Computed values

compound	functional	remark	adsorption energy at the step foot, relative to the free atom (negative = bound) [eV]
single Al adatom at a close-packed step of fcc Co(100)	r2SCAN+rVV10	this method missed its lab check on metal adatoms	-4.684
single zinc adatom at a close-packed step of Mo(110)	r2SCAN+rVV10	this method missed its lab check on metal adatoms; the slab's magnetism may be an artefact	-2.521
single magnesium adatom at a close-packed step of W(110)	r2SCAN+rVV10	this method missed its lab check on metal adatoms; the slab's magnetism may be an artefact	-2.991
single Rh adatom at an A step (with a square microfacet) of Os(0001)	RPBE	the same calculation in r2SCAN+rVV10 missed its lab check on metal adatoms	-5.792
single zirconium adatom at a close-packed step of Ta(110)	PBEsol	the same calculation in r2SCAN+rVV10 missed its lab check on metal adatoms	-7.379
adsorbed Bi monomer at a type-B step (triangular microfacet) on Ti(0001)	RPBE	the same calculation in r2SCAN+rVV10 missed its lab check on metal adatoms	-4.004
adsorbed Mo monomer at a type-B step (triangular microfacet) on Zr(0001)	r2SCAN+rVV10	this method missed its lab check on metal adatoms; the adatom is metastable, as it's lower once it enters or rearranges the surface; the slab's magnetism may be an artefact	-5.015
a single Ag adatom at an A step (with a square microfacet) of Al(111)	r2SCAN+rVV10	this method missed its lab check on metal adatoms	-3.151
single cobalt adatom at a close-packed step of Ni(100)	r2SCAN+rVV10	this method missed its lab check on metal adatoms	-4.545
single Fe adatom at an A step (with a square microfacet) of Pd(111)	PBEsol	the same calculation in r2SCAN+rVV10 missed its lab check on metal adatoms; the adatom is metastable, as it's lower once it enters or rearranges the surface	-5.555
adsorbed Fe monomer at a type-B step (triangular microfacet) on Pt(111)	r2SCAN+rVV10	this method missed its lab check on metal adatoms; the slab's magnetism may be an artefact	-5.364
a single Co adatom at an A step (with a square microfacet) of Zn(0001)	PBEsol	the same calculation in r2SCAN+rVV10 missed its lab check on metal adatoms; the adatom is metastable, as it's lower once it enters or rearranges the surface	-4.136
Mg/Mg(0001), single adatom at an A-type step	RPBE	the same calculation in r2SCAN+rVV10 missed its lab check on metal adatoms	-1.162
single Ti adatom at an A step (with a square microfacet) of Ir(111)	RPBE	the same calculation in r2SCAN+rVV10 missed its lab check on metal adatoms	-7.232
single Au adatom at an A step (with a square microfacet) of Ag(111)	RPBE	the same calculation in r2SCAN+rVV10 missed its lab check on metal adatoms	-2.508
single chromium adatom at a close-packed step of Cu(100)	RPBE	the same calculation in r2SCAN+rVV10 missed its lab check on metal adatoms	-2.407